First-principles data

Q: What does HSE06 give for ZnIn2SnP4 in Pmm2?
A: The theoretical bandgap energy is 1.13 eV.

Task: estimate the HSE06+D3(BJ) result for C18H10F3NO6S4 in P-1, triclinic (1 GPa) (remark: doubtful: the cell isn't fully relaxed).
Answer: theoretical bandgap energy 1.80 eV

Task: estimate the B1WC result for ScPb2TaO6 in P21/c.
Answer: theoretical bandgap energy 3.60 eV

Task: estimate the r2SCAN+rVV10 result for Ta2Mo5Co in Pmmm, orthorhombic.
Answer: theoretical bandgap energy 0.00 eV

Task: estimate the PBEsol+DMFT result for Sn2MnSe3S3 in Cm, monoclinic (+1.5% isotropic strain within the (001) plane).
Answer: theoretical bandgap energy 0.69 eV

Task: estimate the revM06 result for CaMg2As2O8 in R-3, rhombohedral.
Answer: theoretical bandgap energy 7.46 eV

Q: What does TASK give for KAgC2N2 in R-3m, rhombohedral (ε_[1-100] = -3%, uniaxial)?
A: The theoretical bandgap energy is 4.67 eV.

Task: estimate the DSH result for Mg2AsN3 in Cmce, orthorhombic (cell parameters taken from Mg2PN3).
Answer: theoretical bandgap energy 4.60 eV

Q: What does LDA give for Mo10B4AsP in I422, tetragonal (ε_[100] = +1%, uniaxial)?
A: The theoretical bandgap energy is 0.00 eV.

Task: estimate the DD-RSH-CAM result for coesite (SiO2) in C2/c (+2% biaxial strain in the (100) plane).
Answer: theoretical bandgap energy 10.28 eV
In experiments on unstrained SiO2 (phase not stated), the band gap is 9.0 eV (indirect).

Q: What does HSEsol give for WPt4Ag3 in I4/mmm, tetragonal?
A: The theoretical bandgap energy is 0.00 eV.

Task: estimate the r2SCAN result for RuFe2AlC in P4/mmm, tetragonal (moments aligned ↑↑↓).
Answer: theoretical bandgap energy 0.00 eV

Q: What does vdW-DF give for CaAuGa6 in P4/mmm, tetragonal?
A: The theoretical bandgap energy is 0.00 eV.

Task: estimate the HSE06 result for lithium tetrathioantimonate in I4/mmm, tetragonal (3 GPa).
Answer: theoretical bandgap energy 0.00 eV

Task: estimate the rev-vdW-DF2 result for BaSr2S3 in Immm, orthorhombic.
Answer: theoretical bandgap energy 2.51 eV

Task: estimate the r2SCAN+D4 result for C28H12F4N4O2S2 in P-1, triclinic (4 GPa).
Answer: theoretical bandgap energy 0.37 eV

Task: estimate the M06 result for rock-salt magnesium telluride.
Answer: theoretical bandgap energy 1.67 eV
In experiments on MgTe (phase not stated), the band gap is 3.49 eV.

Q: What does SG4 give for Ag8In2Sb in C2/m?
A: The theoretical bandgap energy is 0.00 eV.

Q: What does HSE06 give for Sc2GeSe4 in P1 (P1 order with 61% unlike pairs)?
A: The theoretical bandgap energy is 1.22 eV.

Q: What does PBEsol give for Sn5Cd2Se3Te4 in Imm2, orthorhombic (cell parameters taken from Sn5Zn2Se3Te4)?
A: The theoretical bandgap energy is 0.00 eV.

Task: estimate the HSE06 result for MgCd5S5Se in P3m1, trigonal.
Answer: theoretical bandgap energy 1.92 eV

Q: What does DD-r2SCANH give for PbZnOTe in P63mc, hexagonal?
A: The theoretical bandgap energy is 1.97 eV.

Q: What does HSE06 give for Cu5Ge in R32, rhombohedral?
A: The theoretical bandgap energy is 0.00 eV.

Task: estimate the PBEsol result for Sc3O in P6322, hexagonal (+1% isotropic strain within the (0001) plane).
Answer: theoretical bandgap energy 0.00 eV